Relaxed structures from a DFT study of Fe on Si's site in SiC (P63mc)

They can include metastable forms and reference structures, such as a clean host or a free molecule. Learned potentials proposed many of the starting structures, and made any amorphous part.

A periodic cell (C48FeSi47, charge +1, net moment 3 μB), relaxed in DD-RSH-CAM:
96
Lattice="0 0 10.0772 9.2335 5.3309 0 0 10.6619 0" pbc="T T T"
Si 7.692 13.326 -0.001
C 1.612 2.71 1.845
C 0.005 5.333 1.887
C 3.084 5.344 1.882
C 6.15 5.327 1.89
C 1.537 7.996 1.885
C 4.604 8.003 1.887
C 7.587 8.043 1.859
C 3.081 10.666 1.887
C 6.153 10.661 1.885
C 4.629 13.325 1.882
C 7.693 13.312 1.888
C 9.218 15.879 1.862
Fe 0.019 1.788 2.513
Si 4.61 4.439 2.519
Si 1.554 4.454 2.51
Si 0 7.11 2.524
Si 3.079 7.109 2.525
Si 6.121 7.092 2.535
Si 1.569 9.765 2.537
Si 4.618 9.773 2.523
Si 7.702 9.804 2.536
Si 3.094 12.446 2.511
Si 6.156 12.438 2.525
Si 7.664 15.08 2.535
C 1.539 4.444 4.407
C 4.613 4.44 4.412
C 3.074 7.108 4.414
C 6.14 7.104 4.42
C 1.539 9.77 4.42
C 4.615 9.773 4.415
C 7.692 9.775 4.419
C 3.079 12.438 4.407
C 6.154 12.434 4.414
C 9.232 12.437 4.415
C 7.684 15.092 4.421
C 9.208 7.091 4.513
Si 1.562 2.678 5.029
Si 0.003 5.331 5.041
Si 3.079 5.332 5.036
Si 6.147 5.325 5.044
Si 1.538 7.991 5.043
Si 4.606 7.999 5.043
Si 7.661 8.004 5.049
Si 3.08 10.664 5.041
Si 6.151 10.663 5.043
Si 4.619 13.327 5.036
Si 7.692 13.316 5.043
Si 9.224 15.958 5.05
C 1.536 2.663 6.922
C 0.001 5.331 6.926
C 3.078 5.334 6.921
C 6.154 5.329 6.927
C 1.54 7.995 6.929
C 4.614 7.997 6.928
C 7.69 7.997 6.937
C -0.001 10.656 6.938
C 3.079 10.662 6.926
C 6.155 10.662 6.928
C 4.62 13.325 6.921
C 7.694 13.324 6.929
Si 3.089 3.559 7.545
Si 0.003 3.559 7.551
Si 1.542 6.219 7.557
Si 4.616 6.22 7.557
Si 7.69 6.215 7.552
Si 0.001 8.875 7.556
Si 3.078 8.886 7.558
Si 6.149 8.889 7.554
Si 1.545 11.549 7.551
Si 7.696 11.549 7.558
Si 4.618 11.552 7.557
Si 6.157 14.213 7.557
C 1.545 0.894 9.449
C 0.008 3.557 9.448
C 3.091 3.562 9.431
C 1.542 6.222 9.452
C 4.621 6.223 9.451
C 7.695 6.219 9.45
C 0.002 8.881 9.455
C 3.081 8.889 9.453
C 6.153 8.889 9.453
C 4.62 11.551 9.452
C 7.699 11.55 9.453
C 6.161 14.217 9.452
Si 0.005 0.008 10.042
Si 7.703 7.997 10.04
Si 1.559 2.678 10.058
Si 4.62 2.667 10.07
Si 0.004 5.335 10.073
Si 3.082 5.334 10.07
Si 6.152 5.328 10.075
Si 1.545 7.998 10.074
Si 4.615 7.995 10.076
Si 3.083 10.663 10.073
Si 6.16 10.667 10.073
